Relaxed structures from a DFT study of interstitial Ti at the 30° Shockley partial in Ge (Fd-3m)

They can include metastable forms and reference structures, such as a clean host or a free molecule. Learned potentials proposed many of the starting structures, and made any amorphous part.

The defect in the dipole's cell (Ge576Ti, charge +1, net moment 3 μB), relaxed in r2SCAN:
577
Lattice="21.4749 -19.7064 0.976 20.3655 19.7064 -0.8394 0 0 16.0607" pbc="T T T"
Ge 12.516 9.419 -0.34
Ge 28.772 10.253 -0.281
Ge 17.226 6.144 -0.164
Ge 26.493 6.964 -0.191
Ge 26.473 9.413 -0.199
Ge 14.856 10.232 -0.218
Ge 14.887 12.703 -0.193
Ge 21.941 2.861 -0.056
Ge 17.28 3.686 -0.096
Ge 24.242 3.687 -0.082
Ge 24.188 6.141 -0.138
Ge 19.548 6.958 -0.135
Ge 19.529 9.416 -0.149
Ge 21.848 10.234 -0.145
Ge 21.857 12.692 -0.114
Ge 17.227 13.516 -0.123
Ge 24.171 13.514 -0.142
Ge 24.209 15.97 -0.074
Ge 17.306 15.977 -0.031
Ge 19.64 16.811 -0.015
Ge 19.744 -0.417 0.084
Ge 15.2 0.404 0.071
Ge 22.041 0.405 0.06
Ge 12.936 -0.429 0.152
Ge 12.969 -2.9 0.285
Ge 26.854 -2.856 0.289
Ge 29.323 -6.957 0.428
Ge 10.747 -6.301 0.46
Ge 31.667 -6.121 0.528
Ge 10.741 -3.895 0.459
Ge 31.691 -3.637 0.451
Ge 8.411 -7.022 0.584
Ge 6.145 -2.896 0.703
Ge 34.06 -2.83 0.913
Ge 6.206 -0.41 0.879
Ge 3.95 0.428 0.978
Ge 41.311 -0.423 1.117
Ge 39.033 0.43 1.185
Ge 4.236 2.886 1.204
Ge 6.605 3.686 1.282
Ge 34.27 -0.358 1.353
Ge 6.649 6.153 1.368
Ge 34.563 3.791 1.512
Ge 34.584 6.226 1.547
Ge 8.998 6.937 1.579
Ge 11.35 10.261 1.641
Ge 32.26 3.012 1.725
Ge 13.714 6.135 1.745
Ge 29.957 7.009 1.671
Ge 29.944 9.449 1.695
Ge 9.602 -0.653 1.793
Ge 11.436 2.809 1.752
Ge 13.756 3.669 1.83
Ge 27.666 6.155 1.803
Ge 16.042 6.957 1.826
Ge 16.032 9.422 1.805
Ge 25.315 10.228 1.818
Ge 25.316 12.677 1.845
Ge 18.458 2.862 1.936
Ge 25.413 2.868 1.926
Ge 20.77 3.681 1.941
Ge 27.707 3.7 1.858
Ge 20.714 6.137 1.882
Ge 23.026 6.956 1.871
Ge 23.004 9.41 1.858
Ge 18.361 10.235 1.855
Ge 18.38 12.697 1.888
Ge 20.706 13.517 1.904
Ge 30.098 -0.397 2.01
Ge 25.537 0.413 2.025
Ge 20.765 15.975 1.985
Ge 23.084 16.807 1.961
Ge 16.286 -0.419 2.132
Ge 23.241 -0.418 2.06
Ge 11.751 0.383 2.132
Ge 18.585 0.408 2.089
Ge 18.776 -16.804 2.199
Ge 21.097 -15.98 2.176
Ge 21.142 -13.522 2.249
Ge 21.056 -3.691 2.208
Ge 16.419 -2.875 2.223
Ge 23.365 -2.871 2.214
Ge 16.528 -12.679 2.309
Ge 23.468 -12.707 2.264
Ge 16.525 -10.231 2.334
Ge 23.48 -10.246 2.295
Ge 18.836 -9.416 2.293
Ge 25.809 -9.435 2.342
Ge 18.809 -6.963 2.279
Ge 25.793 -6.972 2.32
Ge 14.171 -6.164 2.346
Ge 21.121 -6.146 2.267
Ge 14.127 -3.71 2.291
Ge 28.09 -3.685 2.311
Ge 28.121 -6.15 2.403
Ge 9.583 -3.01 2.433
Ge 30.418 -2.826 2.37
Ge 32.239 0.657 2.361
Ge 30.494 -10.283 2.509
Ge 11.895 -9.459 2.457
Ge 11.881 -7.02 2.48
Ge 32.846 -6.96 2.576
Ge 7.257 -6.218 2.612
Ge 7.279 -3.779 2.656
Ge 35.195 -6.165 2.775
Ge 7.581 0.374 2.802
Ge 35.287 -3.696 2.893
Ge 37.644 -2.888 2.96
Ge 2.839 -0.426 2.981
Ge 0.558 0.42 3.044
Ge 37.904 -0.428 3.176
Ge 35.649 0.417 3.286
Ge 7.803 2.822 3.271
Ge 35.704 2.902 3.458
Ge 10.177 6.078 3.623
Ge 33.427 7.022 3.573
Ge 10.174 3.581 3.685
Ge 31.097 3.892 3.698
Ge 31.092 6.298 3.694
Ge 12.513 6.934 3.725
Ge 12.518 9.418 3.678
Ge 28.79 10.235 3.734
Ge 26.505 6.968 3.82
Ge 26.479 9.419 3.815
Ge 14.854 10.239 3.798
Ge 14.878 12.713 3.826
Ge 14.95 2.854 3.883
Ge 28.87 2.891 3.86
Ge 17.272 3.678 3.921
Ge 24.25 3.686 3.931
Ge 17.219 6.138 3.851
Ge 24.199 6.141 3.876
Ge 19.542 6.955 3.88
Ge 19.528 9.414 3.865
Ge 21.847 10.234 3.869
Ge 21.863 12.693 3.899
Ge 17.219 13.517 3.899
Ge 24.181 13.515 3.87
Ge 24.232 15.973 3.937
Ge 28.905 0.419 3.989
Ge 21.948 2.863 3.958
Ge 17.287 15.977 3.995
Ge 19.62 16.81 4.008
Ge 19.79 -0.413 4.088
Ge 26.639 -0.414 4.075
Ge 15.075 0.402 4.121
Ge 22.087 0.409 4.065
Ge 22.226 -16.814 4.175
Ge 17.643 -15.971 4.23
Ge 24.565 -15.987 4.197
Ge 17.588 -3.694 4.232
Ge 24.557 -3.698 4.237
Ge 19.889 -2.868 4.203
Ge 12.767 -0.456 4.231
Ge 17.674 -13.515 4.296
Ge 24.622 -13.526 4.275
Ge 19.99 -12.698 4.266
Ge 26.961 -12.717 4.341
Ge 19.993 -10.24 4.296
Ge 22.313 -9.426 4.299
Ge 15.343 -6.969 4.342
Ge 22.289 -6.968 4.283
Ge 24.611 -6.155 4.31
Ge 17.648 -6.147 4.287
Ge 12.97 -2.903 4.308
Ge 26.872 -2.863 4.274
Ge 13.066 -10.255 4.435
Ge 26.985 -10.247 4.364
Ge 15.366 -9.417 4.351
Ge 29.332 -6.952 4.435
Ge 29.325 -9.436 4.486
Ge 10.7 -6.173 4.485
Ge 31.671 -6.098 4.534
Ge 10.683 -3.71 4.491
Ge 31.687 -3.606 4.455
Ge 8.408 -7.023 4.601
Ge 6.19 -2.926 4.71
Ge 6.405 -0.46 4.825
Ge 34.075 -2.851 4.868
Ge 4.105 0.407 4.943
Ge 32.31 0.642 4.929
Ge 41.235 -0.424 5.173
Ge 38.95 0.422 5.249
Ge 4.259 2.876 5.207
Ge 34.447 -0.419 5.253
Ge 6.619 3.677 5.277
Ge 6.658 6.147 5.372
Ge 34.585 3.785 5.485
Ge 32.292 2.994 5.603
Ge 34.592 6.221 5.552
Ge 9.004 6.935 5.588
Ge 29.953 7.018 5.742
Ge 29.943 9.455 5.74
Ge 11.345 10.266 5.653
Ge 11.405 2.791 5.782
Ge 13.703 6.122 5.766
Ge 27.661 6.16 5.825
Ge 16.035 6.948 5.841
Ge 16.03 9.413 5.815
Ge 25.313 10.226 5.833
Ge 30.262 -0.366 5.916
Ge 18.463 2.864 5.949
Ge 25.412 2.869 5.947
Ge 13.738 3.651 5.852
Ge 27.703 3.707 5.863
Ge 20.716 6.139 5.894
Ge 23.028 6.956 5.882
Ge 23.003 9.409 5.872
Ge 18.361 10.229 5.869
Ge 18.384 12.69 5.899
Ge 25.309 12.674 5.866
Ge 20.71 13.515 5.916
Ge 20.773 3.683 5.953
Ge 20.773 15.974 5.99
Ge 23.096 16.808 5.966
Ge 16.324 -0.42 6.098
Ge 23.222 -0.418 6.105
Ge 18.613 0.411 6.073
Ge 25.512 0.414 6.078
Ge 18.759 -16.812 6.221
Ge 21.085 -15.981 6.197
Ge 21.06 -3.691 6.221
Ge 16.422 -2.876 6.23
Ge 23.37 -2.872 6.221
Ge 21.135 -13.522 6.267
Ge 16.533 -12.678 6.317
Ge 23.462 -12.702 6.282
Ge 16.526 -10.229 6.348
Ge 23.48 -10.241 6.31
Ge 18.837 -9.416 6.309
Ge 18.808 -6.963 6.298
Ge 25.802 -6.963 6.332
Ge 21.12 -6.147 6.283
Ge 14.132 -3.713 6.312
Ge 28.096 -3.665 6.316
Ge 11.575 0.356 6.256
Ge 11.895 -9.459 6.447
Ge 25.811 -9.428 6.358
Ge 11.885 -7.024 6.444
Ge 14.177 -6.166 6.355
Ge 28.133 -6.136 6.408
Ge 30.429 -2.803 6.374
Ge 30.493 -10.285 6.522
Ge 32.837 -6.954 6.587
Ge 7.25 -6.225 6.634
Ge 9.55 -3 6.583
Ge 7.257 -3.788 6.706
Ge 35.182 -6.165 6.801
Ge 35.232 -3.695 6.888
Ge 2.904 -0.424 6.936
Ge 7.394 0.412 6.927
Ge 37.592 -2.885 6.977
Ge 0.619 0.419 7.009
Ge 37.751 -0.417 7.239
Ge 9.531 -0.648 7.258
Ge 35.453 0.456 7.348
Ge 7.767 2.845 7.305
Ge 35.66 2.922 7.477
Ge 10.168 6.082 7.642
Ge 33.433 7.016 7.583
Ge 10.156 3.588 7.707
Ge 31.158 3.698 7.696
Ge 31.142 6.163 7.701
Ge 12.506 6.936 7.741
Ge 12.514 9.421 7.691
Ge 26.492 6.968 7.835
Ge 26.472 9.416 7.83
Ge 14.856 10.226 7.811
Ge 28.773 10.252 7.753
Ge 14.886 12.694 7.828
Ge 29.065 0.454 7.933
Ge 14.966 2.853 7.895
Ge 28.867 2.901 7.867
Ge 17.279 3.687 7.935
Ge 24.243 3.688 7.946
Ge 17.226 6.145 7.866
Ge 24.189 6.141 7.892
Ge 19.548 6.958 7.896
Ge 19.529 9.416 7.882
Ge 21.848 10.234 7.885
Ge 21.856 12.692 7.917
Ge 17.224 13.513 7.906
Ge 24.171 13.513 7.889
Ge 21.941 2.861 7.974
Ge 17.292 15.974 7.983
Ge 24.21 15.97 7.958
Ge 19.63 16.809 8.01
Ge 19.746 -0.416 8.115
Ge 26.76 -0.41 8.055
Ge 15.2 0.405 8.102
Ge 22.045 0.406 8.091
Ge 22.239 -16.816 8.181
Ge 17.619 -15.978 8.248
Ge 24.577 -15.99 8.2
Ge 17.581 -3.692 8.246
Ge 24.555 -3.691 8.246
Ge 19.882 -2.87 8.215
Ge 12.935 -0.429 8.183
Ge 17.663 -13.519 8.313
Ge 24.627 -13.529 8.282
Ge 19.982 -12.701 8.283
Ge 26.967 -12.726 8.349
Ge 19.992 -10.243 8.311
Ge 22.313 -9.425 8.314
Ge 22.293 -6.967 8.296
Ge 24.615 -6.151 8.321
Ge 17.638 -6.148 8.304
Ge 12.969 -2.899 8.317
Ge 26.874 -2.863 8.278
Ge 26.985 -10.254 8.376
Ge 13.05 -10.243 8.45
Ge 15.361 -9.425 8.367
Ge 15.332 -6.975 8.36
Ge 29.323 -6.954 8.448
Ge 29.322 -9.439 8.498
Ge 10.747 -6.3 8.492
Ge 31.657 -6.096 8.549
Ge 10.741 -3.894 8.491
Ge 31.649 -3.6 8.472
Ge 8.412 -7.023 8.617
Ge 6.145 -2.896 8.735
Ge 34.021 -2.836 8.875
Ge 6.205 -0.41 8.909
Ge 3.95 0.428 9.008
Ge 41.301 -0.425 9.142
Ge 39.018 0.421 9.2
Ge 4.235 2.885 9.234
Ge 6.604 3.685 9.312
Ge 34.262 -0.396 9.357
Ge 6.648 6.152 9.397
Ge 34.566 3.772 9.529
Ge 34.585 6.212 9.572
Ge 8.997 6.935 9.608
Ge 29.962 7.006 9.708
Ge 29.946 9.446 9.729
Ge 11.343 10.264 9.669
Ge 9.602 -0.653 9.824
Ge 11.436 2.809 9.783
Ge 32.265 2.994 9.755
Ge 13.714 6.135 9.775
Ge 27.665 6.166 9.83
Ge 16.032 9.422 9.836
Ge 25.315 10.227 9.849
Ge 13.756 3.669 9.861
Ge 27.703 3.717 9.877
Ge 20.714 6.137 9.912
Ge 16.042 6.957 9.857
Ge 23.026 6.956 9.901
Ge 23.004 9.41 9.889
Ge 18.361 10.236 9.886
Ge 18.379 12.698 9.918
Ge 25.316 12.677 9.876
Ge 20.705 13.517 9.935
Ge 30.091 -0.389 10.024
Ge 25.555 0.415 10.045
Ge 18.459 2.863 9.966
Ge 25.416 2.871 9.953
Ge 20.77 3.681 9.97
Ge 20.757 15.976 10.012
Ge 23.079 16.807 9.99
Ge 23.253 -0.416 10.089
Ge 18.585 0.409 10.119
Ge 18.77 -16.813 10.223
Ge 21.092 -15.984 10.203
Ge 21.055 -3.691 10.231
Ge 23.364 -2.871 10.228
Ge 16.286 -0.42 10.163
Ge 11.751 0.383 10.163
Ge 21.138 -13.526 10.278
Ge 16.527 -12.684 10.337
Ge 23.465 -12.71 10.293
Ge 23.477 -10.249 10.324
Ge 18.835 -9.418 10.322
Ge 18.809 -6.964 10.308
Ge 25.788 -6.975 10.347
Ge 21.122 -6.147 10.294
Ge 14.128 -3.71 10.321
Ge 28.059 -3.691 10.325
Ge 16.42 -2.875 10.253
Ge 16.524 -10.234 10.363
Ge 25.806 -9.438 10.371
Ge 14.172 -6.164 10.377
Ge 28.116 -6.155 10.424
Ge 30.368 -2.817 10.39
Ge 32.25 0.625 10.367
Ge 30.49 -10.285 10.537
Ge 11.896 -9.458 10.488
Ge 11.882 -7.019 10.511
Ge 9.584 -3.009 10.465
Ge 32.83 -6.953 10.599
Ge 7.257 -6.217 10.643
Ge 7.28 -3.779 10.687
Ge 35.19 -6.201 10.806
Ge 35.275 -3.736 10.809
Ge 7.581 0.374 10.833
Ge 37.632 -2.895 10.981
Ge 2.835 -0.426 11.009
Ge 0.552 0.418 11.07
Ge 37.91 -0.436 11.206
Ge 35.654 0.414 11.259
Ge 7.803 2.822 11.301
Ge 35.705 2.899 11.485
Ge 33.432 7.016 11.599
Ge 10.174 3.581 11.716
Ge 31.112 3.873 11.735
Ge 10.177 6.078 11.653
Ge 31.101 6.283 11.728
Ge 12.516 9.418 11.705
Ge 12.512 6.934 11.754
Ge 26.479 9.419 11.846
Ge 14.853 10.236 11.831
Ge 28.79 10.236 11.765
Ge 14.95 2.853 11.913
Ge 28.865 2.924 11.883
Ge 17.219 6.138 11.882
Ge 24.199 6.141 11.906
Ge 19.542 6.955 11.911
Ge 26.505 6.969 11.851
Ge 19.528 9.414 11.895
Ge 21.847 10.234 11.9
Ge 14.879 12.71 11.862
Ge 21.863 12.693 11.929
Ge 17.219 13.517 11.932
Ge 24.181 13.514 11.9
Ge 28.907 0.464 11.983
Ge 21.949 2.863 11.988
Ge 17.272 3.678 11.952
Ge 24.251 3.686 11.96
Ge 17.274 15.978 12.024
Ge 24.23 15.973 11.966
Ge 19.612 16.81 12.036
Ge 19.792 -0.414 12.116
Ge 26.647 -0.405 12.11
Ge 22.089 0.409 12.091
Ge 22.223 -16.816 12.203
Ge 24.563 -15.989 12.226
Ge 19.892 -2.869 12.231
Ge 15.075 0.401 12.151
Ge 17.644 -15.974 12.257
Ge 17.672 -13.518 12.325
Ge 24.619 -13.528 12.304
Ge 19.988 -12.7 12.296
Ge 19.991 -10.242 12.326
Ge 22.311 -9.428 12.328
Ge 22.285 -6.97 12.313
Ge 24.607 -6.158 12.337
Ge 17.649 -6.148 12.317
Ge 17.591 -3.695 12.261
Ge 24.528 -3.699 12.259
Ge 12.971 -2.903 12.338
Ge 26.834 -2.859 12.275
Ge 12.768 -0.455 12.262
Ge 26.959 -12.72 12.37
Ge 26.98 -10.251 12.393
Ge 15.367 -9.419 12.381
Ge 15.344 -6.97 12.372
Ge 31.642 -3.615 12.43
Ge 13.069 -10.26 12.464
Ge 29.32 -9.443 12.515
Ge 29.32 -6.96 12.458
Ge 10.7 -6.172 12.515
Ge 10.684 -3.709 12.522
Ge 8.408 -7.022 12.632
Ge 31.657 -6.104 12.571
Ge 6.188 -2.925 12.739
Ge 34.19 -2.909 12.837
Ge 6.403 -0.459 12.854
Ge 32.338 0.586 12.942
Ge 4.102 0.408 12.972
Ge 41.234 -0.424 13.204
Ge 4.257 2.876 13.237
Ge 34.565 -0.371 13.307
Ge 38.952 0.425 13.279
Ge 6.619 3.676 13.307
Ge 6.657 6.147 13.402
Ge 34.581 3.766 13.518
Ge 32.288 2.95 13.649
Ge 34.588 6.209 13.58
Ge 9.003 6.934 13.619
Ge 11.346 10.261 13.681
Ge 11.405 2.791 13.813
Ge 13.703 6.122 13.795
Ge 29.954 7.015 13.769
Ge 16.03 9.414 13.849
Ge 29.944 9.453 13.768
Ge 30.182 -0.37 13.94
Ge 13.738 3.651 13.881
Ge 27.701 3.706 13.899
Ge 20.716 6.138 13.924
Ge 27.661 6.16 13.858
Ge 16.035 6.948 13.873
Ge 23.028 6.955 13.912
Ge 23.003 9.409 13.902
Ge 18.361 10.229 13.9
Ge 25.313 10.225 13.865
Ge 18.386 12.691 13.931
Ge 25.309 12.674 13.897
Ge 20.711 13.516 13.946
Ge 18.463 2.863 13.978
Ge 25.41 2.871 13.979
Ge 20.773 3.682 13.983
Ge 20.77 15.975 14.018
Ge 23.093 16.809 13.994
Ge 16.324 -0.421 14.128
Ge 23.219 -0.418 14.134
Ge 18.613 0.409 14.101
Ge 25.508 0.415 14.11
Ge 21.086 -15.982 14.227
Ge 18.76 -16.807 14.251
Ge 21.134 -13.523 14.298
Ge 16.53 -12.685 14.348
Ge 23.46 -12.705 14.312
Ge 23.474 -10.245 14.341
Ge 18.835 -9.419 14.339
Ge 18.806 -6.965 14.328
Ge 21.119 -6.149 14.315
Ge 14.134 -3.713 14.342
Ge 21.056 -3.693 14.253
Ge 27.953 -3.709 14.343
Ge 16.424 -2.876 14.26
Ge 23.364 -2.872 14.256
Ge 30.236 -2.842 14.313
Ge 11.575 0.356 14.286
Ge 16.523 -10.234 14.378
Ge 25.805 -9.438 14.389
Ge 25.785 -6.975 14.364
Ge 14.177 -6.167 14.384
Ge 28.122 -6.172 14.442
Ge 11.896 -9.462 14.475
Ge 11.886 -7.026 14.473
Ge 30.492 -10.286 14.552
Ge 32.834 -6.959 14.617
Ge 9.55 -2.999 14.613
Ti 32.628 -1.89 14.556
Ge 7.249 -6.224 14.664
Ge 7.256 -3.787 14.735
Ge 35.177 -6.17 14.837
Ge 35.271 -3.697 14.951
Ge 37.617 -2.868 15.026
Ge 2.904 -0.424 14.966
Ge 0.62 0.42 15.041
Ge 7.393 0.412 14.957
Ge 9.53 -0.647 15.288
Ge 37.774 -0.402 15.285
Ge 7.766 2.845 15.335
Ge 35.496 0.514 15.426
Ge 35.677 2.969 15.527
Ge 33.432 7.013 15.612
Ge 10.155 3.588 15.737
Ge 31.152 3.694 15.729
Ge 10.168 6.082 15.673
Ge 31.14 6.161 15.726
Ge 12.507 6.936 15.771
Ge 14.966 2.853 15.925
Ge 28.864 2.889 15.902
Ge 29.046 0.438 15.994
Ge 26.739 -0.407 16.096
Ge 22.24 -16.815 16.212
Ge 24.578 -15.989 16.23
Ge 19.883 -2.871 16.249
Ge 17.637 -15.959 16.283
Ge 17.67 -13.505 16.345
Ge 24.627 -13.528 16.313
Ge 19.988 -12.694 16.315
Ge 19.995 -10.238 16.343
Ge 22.314 -9.423 16.346
Ge 22.292 -6.966 16.329
Ge 17.637 -6.149 16.334
Ge 17.582 -3.693 16.279
Ge 24.541 -3.693 16.289
Ge 26.968 -12.726 16.38
Ge 26.985 -10.255 16.408
Ge 15.36 -9.427 16.397
Ge 15.332 -6.977 16.39
Ge 24.613 -6.152 16.357
Ge 13.049 -10.245 16.479
Ge 29.323 -9.442 16.53
